compound	space group	method	remark	bulk elastic modulus [GPa]
lead manganese iodide (PbMn2I6)	No. 12	SevenNet-l3i5+D3(BJ) (machine-learned potential)	-	17
MgBePbGeP4	No. 82	PET-OMat-S (machine-learned potential)	-	63
intermetallic MgZr3	No. 69	r2SCAN	-	82
intermetallic Fe3Co6Ni4Pd2	No. 8	MACE-MPA-0 (machine-learned potential)	-	177
Hf3CSb	No. 63	PBEsol	-	155
Cd5HgS3TeSe2	No. 8	PET-OMAD-S (machine-learned potential)	-	53
intermetallic SrCa3Ag2Pd2	No. 115	MACE-MPA-0 (machine-learned potential)	-	38
MgHgSi2P4	I-4	PBEsol	-	81
Li3WO3F3	No. 146	PBEsol	-	65
SbAs3N4O4	No. 1	r2SCAN	-	39
BaRhO6I	No. 149	SevenNet-l3i5 (machine-learned potential)	-	88
scandium indium oxide (Sc6In2O)	No. 225	SevenNet-l3i5 (machine-learned potential)	-	73
intermetallic MoW2Pt6Cu3	No. 65	PET-OMat-S (machine-learned potential)	-	210
Hf2TaC2N	No. 156	MACE-MPA-0 (machine-learned potential)	-	299
manganese iridium rhodium selenide (Mn3IrRhSe8)	No. 8	MACE-MPA-0 (machine-learned potential)	not the ground state	40
intermetallic WMo2Co2	No. 107	PBEsol	-	238
V4In2CN	P-3m1	MACE-MPA-0 (machine-learned potential)	-	139
barium zirconium phosphide (BaZrP2)	No. 12	r2SCAN	-	75
intermetallic La3Rh2Ga3	No. 189	SevenNet-0 (machine-learned potential)	-	62
In3Al3As2Sb4	No. 8	PBEsol	-	51
tantalum cobalt iridium germanide (Ta2CoIrGe2)	No. 35	MACE-MPA-0 (machine-learned potential)	-	153
TaNi4Ga	C2/m	PBEsol	-	217
intermetallic RuFeCoGa	No. 216	PET-OMat-S (machine-learned potential)	-	185
intermetallic NbPt3	No. 139	MACE-MPA-0 (machine-learned potential)	-	274
Cd2Hg2MgZn5Se10	No. 6	PET-OMAD-S (machine-learned potential)	-	55
LaIrSbO6	P312	MACE-MPA-0 (machine-learned potential)	-	130
AlGa3S2Se4	No. 1	PET-MAD-S 1.6 (machine-learned potential)	-	33
BaAgBiTe3	P21/m	PBEsol	-	32
FrHO	No. 36	PBEsol	-	23
magnesium iridium rhodium germanide (Mg4IrRhGe2)	No. 187	PET-OMat-S (machine-learned potential)	-	93
intermetallic Pt2Au2Cu3	No. 2	MACE-MPA-0 (machine-learned potential)	-	159
intermetallic Hg4Ag4Pd	No. 139	MACE-MPA-0 (machine-learned potential)	-	68